Calculated properties

InGaZnO<sub>4</sub> in the amorphous phase, O atom (bonded to 1 In, 1 Ga and 2 Zn; 3.28 Å from the defect) at an O vacancy (charge 0; the missing O was bonded to 1 In, 1 Ga and 1 Zn; nearest metals Ga at 1.8 Å, In at 2.1 Å, Zn at 2.4 Å, Ga at 2.8 Å and Ga at 3.2 Å); DFT (r2SCAN) (remark: such values missed their lab check; a learned potential made the glass; it may ionize in a larger cell); ¹⁷O quadrupolar coupling constant C_Q 1.77 MHz; asymmetry parameter of the nuclear quadrupole interaction 0.79